Simulation summary

At the r²SCAN on a learned potential's paths level, vanadium vacancy hopping in V2GaC MAX phase (path: the easiest) shows a migration barrier of 3.78 eV.

According to r²SCAN+rVV10, orthorhombic barium titanium sulfide (Ba3Ti2S7) (Cmmm, No. 65) has a nearest neighbours (Ti–S) of 2.34 Å and a nearest neighbours (Ba–S) of 3.18 Å.

According to r²SCAN with HSE06 band edges, tetragonal Zn5TeSe4 (I-4m2, No. 119) has a p type limit above valence band of -0.46 eV and a n type limit below conduction band of -0.06 eV.

At the HSE06 level, the (01-11) surface of CaCu2F9 (P321) (ending in F over F and F, from the bulk band edges) (remark: The work function lies outside the usual range, so it may be wrong; The electron affinity lies outside the usual range, so it may be wrong) shows an electron affinity of 8.30 eV.

At the HSE06 level, S vacancy in LaPS (Pnma) (site 4c at 0.01 0.25 0.31) shows a transition level above valence band (+2/+1) of 0.67 eV, a transition level below conduction band (+2/+1) of 0.07 eV, a transition level above valence band (+1/0) of 0.72 eV and a transition level below conduction band (+1/0) of 0.02 eV.

At the r²SCAN with HSE06 band edges level, the point defect V_O in monoclinic magnesium zinc oxide (Mg5ZnO6) (C2/m, No. 12) (8j site at (0.25, 0.17, 0.25)) (remark: further charges may be stable) shows an emission width at 300 K (electron capture at charge +2) of 0.71 eV.

According to r2SCAN, a Zn_Ga-B_Ga pair in GaN (gallium(III) nitride) has a binding energy (positive if they attract) (B_Ga(0) + Zn_Ga(0) → B_Ga–Zn_Ga(0)) of 0.13 eV and a binding energy (positive if they attract) (B_Ga(0) + Zn_Ga(-1) → B_Ga–Zn_Ga(-1)) of 0.11 eV.

At the r²SCAN with HSE06 band edges level, the point defect Ge_Zn in clinopyroxene CaZnGe2O6 (C2/c, No. 15) (under the most favorable growth conditions for the defect) shows a formation energy with Fermi level in mid gap of -0.75 eV.

At the r2SCAN level, the (11-20) trigonal Ca3Ga3Ge3O14 surface (P321, No. 150) (outermost layer Ga, subsurface 2 Ca) shows a work function of 3.65 eV.

At the HSE06 level, a randomly substituted solid solution of ZnO0.969S0.031 (F-43m, No. 216) shows a computed band gap with spin-orbit coupling of 2.32 eV and a computed gap bowing of 2.77 eV.

According to r2SCAN, tetragonal Sr2RhO4 (distrontium rhodate) (I4_1/acd, No. 142) has a volume of 13.7 Å³/atom.

According to r2SCAN, a dilute Nb solute in Ca2Zn15Ga2 (R-3m) (remark: it replaces Ga; with a chemical potential of -0.25 eV for the replaced atom) has a heat of solution from its element of 0.66 eV.